DFT results

melt-quenched amorphous InGaZnO$_{4}$ (quench rate 270 K/ps), O atom (bonded to 1 Ga and 3 Zn; 2.76 Å from the defect) at interstitial H (charge -1; as H on metal; nearest metals Zn at 1.6 Å, In at 1.9 Å, Zn at 2.9 Å, In at 3.1 Å and Ga at 3.2 Å)
functional: r2SCAN
remark: not checked against measurements; a learned potential made the glass; usually not the lowest form at this charge; without the cell's charged background, about 0.2 eV higher per unit of positive charge; with the core hole its sign may differ
initial-state O 1s core-level binding energy shift relative to the O average in the defect-free film: -0.03 eV
defect-induced initial-state shift in the O 1s binding energy of the same atom: -0.24 eV